Computed values

r2SCAN meta-GGA run on N vacancy with added OH near the interface of Si3N4 on the polar faces of GaN, 1.2 Å into amorphous Si3N4 from interface 1 (Ga face, (0001), of GaN) (remark: one site in one model; the passivant doesn't stay bonded at the defect; this method missed its lab check) finished: length of the N-H bond, charge +2 = 1.033 Å, ν̃_harm(N-H), charge state +2 = 3202 cm⁻¹, anharmonically corrected N-H stretching frequency, q = +2 = 2986 cm⁻¹, harmonic N-D stretch wavenumber at charge state +2 = 2339 cm⁻¹, N-D stretch frequency including anharmonicity, defect charge +2 = 2224 cm⁻¹
r2SCAN meta-GGA run on N dangling bond (backed by two Si) with added H near the interface of Si3N4 on the polar faces of Al0.25Ga0.75N, 3.3 Å into amorphous Si3N4 from interface 1 (metal-polar Al0.25Ga0.75N(0001)/Si3N4) (remark: one site in one model; this method missed its lab check) finished: length of the N-H bond, charge 0 = 1.011 Å, ν̃_harm(N-H), charge state 0 = 3522 cm⁻¹, anharmonically corrected N-H stretching frequency, q = 0 = 3355 cm⁻¹, harmonic N-D stretch wavenumber at charge state 0 = 2573 cm⁻¹, N-D stretch frequency including anharmonicity, defect charge 0 = 2484 cm⁻¹
r2SCAN meta-GGA run on an O vacancy with added NH near the interface of SiO2 on Si(001) (model 2), 1.4 Å into the amorphous SiO2 from interface 1 (remark: one site in one model; this method missed its lab check) finished: length of the N-H bond, charge 0 = 1.019 Å, ν̃_harm(N-H), charge state 0 = 3453 cm⁻¹, anharmonically corrected N-H stretching frequency, q = 0 = 3303 cm⁻¹, harmonic N-D stretch wavenumber at charge state 0 = 2523 cm⁻¹, N-D stretch frequency including anharmonicity, defect charge 0 = 2442 cm⁻¹